Simulation summary

According to rev-vdW-DF2, an ordered monolayer of the phosphonic acid C12H11O3P (R-PO(OH)2 → RPO3H* + H*, R = biphenyl-4-yl, H* on a surface anion) on clean ($\bar{1}$11) surface of monoclinic HfO$_2$ (4.58 molecules per nm², 2 per cell) (remark: not checked against measurements; a proton has passed between the heads, so the equation gives their average form) has a reaction energy per molecule (from the uncoated surface and the gas, negative if favourable) of -3.15 eV and a reaction energy per area (from the uncoated surface and the gas, negative if favourable) of -14.4 eV/nm².
At the r²SCAN+rVV10 on rev-vdW-DF2 geometries level, an ordered monolayer of the thiol C4H10S (R-SH → RS* + ½ H2, R = butyl) on bare Rh(111) substrate (4.6 molecules per nm², 2 per cell) (remark: not checked against measurements) shows a reaction energy per molecule (from the uncoated surface and the gas, negative if favourable) of -2.38 eV and a work function of the uncoated surface of 5.25 eV.